Computed values

cubic Rh3Sc in #221, (111)-oriented surface, 6.7 Å slab | optB88-vdW (remark: doubtful: it includes the strain energy of another functional's geometry) | surface energy: 2.11 J/m²
monoclinic Pd5La3Si in #12, Ni on the Pd site (Ni_Pd) (12-fold site), 1/20 substitution | PET-OMat-S (machine-learned potential) | substitution energy: 0.93 eV
hexagonal FeV3Nb2 in #194, (10-10)-oriented surface, 8.6 Å slab | r2SCAN | surface energy: 2.88 J/m²
tetragonal Al4CoRh5 in #123 | PBEsol | elastic constant C13: 169.0 GPa | elastic constant C33: 310.8 GPa | elastic constant C44: 128.6 GPa | largest spin moment on one atom: 2.083 μB | Poisson's ratio (Hill average): 0.288 | longitudinal speed of sound in a polycrystal: 6.430 km/s
tetragonal Al8Fe4Sc in #139, neutral Al vacancy (V_Al) (14-fold site), 26-atom simulation cell | PBEsol+DMFT | largest lasting moment of a d shell in the paramagnet: 1.107 μB | largest instantaneous moment of a d shell: 1.975 μB
hexagonal Cu2AuY3Mg3 in #189, (10-10)-oriented surface, 19.2 Å slab | LDA | density of states within about 0.2 eV of the Fermi level: 0.925 states/eV per atom
mu-phase Ni7Ta6 | EAM (force field) (remark: without LO-TO splitting) | highest zone-center phonon frequency: 360 cm⁻¹
orthorhombic GaAgSTe in #24, Se on the Te site (Se_Te), 1/8 substitution | mBEEF (remark: doubtful: it includes the strain energy of another functional's geometry) | substitution energy: -0.33 eV
triclinic WLiNa3O5 in #2, (100)-oriented surface, 10.4 Å slab | HSE06 | ionization potential: 4.27 eV
monoclinic V2SrO6 in #12, Ag on the Sr site (Ag_Sr), 1/6 substitution | r2SCAN | substitution energy: 7.39 eV
alpha-MnO2 | HSE06 (remark: not the ground state) | calculated band gap: 3.05 eV [experiment: band gap 1.3 eV (α)]
orthorhombic GaMnB in #65, (100)-oriented surface, 8.4 Å slab | HSE06 | net magnetic moment: 0.88 μB per atom
ZnO in I4/m, (110) surface, 17.4 Å film | vdW-DF2 | calculated smallest direct gap: 1.226 eV [experiment: bulk ZnO (P63mc): band gap 3.2 eV (bulk)]
tetragonal NiCoMo2 in #139, (100)-oriented surface, 5.5 Å slab | LDA | calculated band gap: 0.00 eV
tetragonal BiPd9Ca2 in #123, Pt on the Pd site (Pt_Pd) (site 1 of 4), 1/18 substitution | HSE06 | substitution energy: 0.32 eV
tetragonal InCu3Se4 in #121, (100)-oriented surface, 14.0 Å slab | LDA (remark: doubtful: it includes the strain energy of another functional's geometry) | surface energy: 0.85 J/m²